DFT results

Calculations on a calcium-on-carbon substitution (CaC) in Si2CN4 (space group Aea2, No. 41) with DFT-HSE06 (remark: this charge state isn't settled) yield a Ca–N nearest-neighbour bond length for charge +2 of 2.46 angstrom, a displacement of Ca from the lattice site in charge state +2 of 2.21 angstrom, a Ca–N nearest-neighbour bond length for charge +1 of 2.22 angstrom, a displacement of Ca from the lattice site in charge state +1 of 2.45 angstrom, a Ca–N nearest-neighbour bond length for charge 0 of 2.21 angstrom and a displacement of Ca from the lattice site in charge state 0 of 2.15 angstrom.